First-principles data

At the r²SCAN+rVV10 level, polar orthorhombic (Pca21) HfO2 with Lu on 12.5% of the cation sites and compensating vacancies on 3.12% of the O sites (stress-free, one quasi-random Hf28Lu4O62 cell) shows a mean Bader charge of Lu of 2.22 e, a mean Bader charge of Hf of 2.72 e and a mean Bader charge of O of -1.37 e. According to LDA on rescaled PBEsol geometries, the (553) surface of cobalt silicide CoSi2 (fluorite structure, unreconstructed, terrace ending in a whole Si-Co-Si layer, vicinal to (111), third lowest-energy edge termination in PBEsol at midway chemical potentials, whose least coordinated atom is Co with 4 neighbours, with 1 fewer Si atom per period than the crystal and its terraces would have) (remark: not checked against measurements) has a surface energy (chemical potentials midway between the pure elements' limits) of 2.28 J/m². At the LAK + Landauer transport level, Al at the Σ11 STGB (boundary plane (113), tilt axis [1-10]) in fcc Cu (substituting for Cu, 4.72 solute atoms per nm²) (remark: the same calculation in r2SCAN missed its lab check on pure metals' clean boundaries; may not be converged) shows a specific resistance added to the clean boundary's of 0.11 fΩ m², a specific resistance of 0.177 fΩ m², a mean electron reflection probability of 16.7 % and a Landauer conductance per area of 0.9427 ×10¹⁵ S/m². At the RPBE ΔSCF on r²SCAN+rVV10 geometries level, a Mo atom (in MoO2; bonded to 2 O, and to 3 W of the surface) of the adsorbed product of the step MoO2Cl* → MoO2* + Cl* (earlier: MoO2Cl2 dissociates at its bond to Cl) on clean W(110) surface (coverage 0.88 per nm²) (remark: its lab check passed, but had no case like this; its calibration, in a metal, may not carry over; the product may have lower forms; less sure for a transition metal in a compound) shows a core-level Mo 3d5/2 binding energy (from the Fermi level, calibrated to one measured line) of 227.31 eV. At the DFT-r2SCAN level, an In atom (with a share of the trapped electrons; neighbours O at 2.15, 2.21, 2.24 and 2.62 Å; nearest metal Zn at 2.62 Å; 3.01 Å from the defect) at interstitial H (charge -1; as a hydroxyl; nearest metals Zn at 2.3 Å, Zn at 2.6 Å, Zn at 2.6 Å, Zn at 2.6 Å and Zn at 2.7 Å) in amorphous In-Zn oxide (In:Zn = 1:2) (remark: a learned potential made the glass; it may ionize in a larger cell; metals trap two of the electrons, and in HSE06 such forms are almost never as stable as charge +1) shows a gain of s electrons in the atom's sphere (relative to the same atom without the defect) of 0.17. At the PBE0-D3(BJ)//ωB97X-D3(BJ) level, the gas-phase ion-pair formation e⁻ + GaH3(OMe2) → GaH2(OMe2)⁺ + H⁻ + e⁻ (remark: not checked against measurements) shows a thermochemical threshold energy at 0 K of 8.30 eV. According to transition-state theory on rev-vdW-DF2//r²SCAN+rVV10, the reaction C3H9OSi* + H2O → C3H10OSi + OH* at a full inhibitor layer of (dimethylamino)trimethylsilane (bound by SiMe3(NMe2) + H* → SiC3H9* + C2H7N; 2.8 per nm²) on Cu2O(100) with 5.6×10¹⁴ cm⁻² bridging OH (copper native oxide model) (1.43 nm² cell, gas at 10 Pa) (remark: r2SCAN+rVV10 missed its lab check on layers' densities and losses; no saddle was found) has a log10 of the net rate per site in s⁻¹, ignoring competing reactions (150 °C) of -3.7, a log10 of the net rate per site in s⁻¹, ignoring competing reactions (250 °C) of -2.6, a log10 of the net rate per site in s⁻¹, ignoring competing reactions (350 °C) of -1.8 and a log10 of the net rate per site in s⁻¹, ignoring competing reactions (450 °C) of -1.2. According to r²SCAN-D4//ωB97X-D3(BJ), the O-loss channel forming CrOF2⁻ in DEA to gaseous CrO2F2 (remark: not checked against measurements; the double hybrid and the other functionals disagree) has a thermochemical threshold energy at 0 K of 2.75 eV. According to r²SCAN+rVV10, an unsupported (110) nanosheet of 10 cation layers taken from cubic rock-salt MgO (Fm-3m) (2×2 cell, with 1 × (3 O replaced by 2 N) on each face per 50 Å² cell) (remark: not checked against measurements; the k-mesh can miss a band edge) has an electron affinity (from the bulk band edge, mean of both faces) of -0.07 eV. According to r²SCAN+rVV10, wurtzite AlN with Sc on 50% of the cation sites ((0001) film at +1% biaxial strain, one quasi-random Al24Sc24N48 cell) has a mean Bader charge of Al of 2.49 e, a mean Bader charge of Sc of 1.89 e and a mean Bader charge of N of -2.19 e. At the transition-state theory on HSE06-D3(BJ)//r²SCAN+rVV10 level, the etch step (*Si)SiCl3 + HCl(g) → *SiH + SiCl4(g) (HCl breaking the last Si-Si back bond) on Si(111) terminated with one H per outermost Si atom (1.15 nm² cell) (remark: r2SCAN+rVV10 missed its lab check on barriers) shows a log10 of the rate of crossing the barrier in s⁻¹ (from the gas at 1 Torr, per free site, 25 °C) of -31.0, a log10 of the rate of crossing the barrier in s⁻¹ (from the gas at 1 Torr, per free site, 250 °C) of -16.6, a log10 of the rate of crossing the barrier in s⁻¹ (from the gas at 1 Torr, per free site, 600 °C) of -8.8, a log10 of the rate constant of crossing the barrier in s⁻¹ (from the adsorbed state, 25 °C) of -25.5 and a log10 of the rate constant of crossing the barrier in s⁻¹ (from the adsorbed state, 250 °C) of -9.7. According to DD-r²SCAN + one-dimensional multiphonon theory with HSE06 coupling, a native N interstitial (N_i) in beta-Si3N4 [P6_3/m, no. 176] (net spin 0 μB at charge +1 and 1 μB at charge 0) (remark: other routes probably dominate; such values missed their lab check badly, and real capture can be far faster) has a direct multiphonon capture cross-section at 300 K (hole capture at charge 0) of 8.7e-18 cm².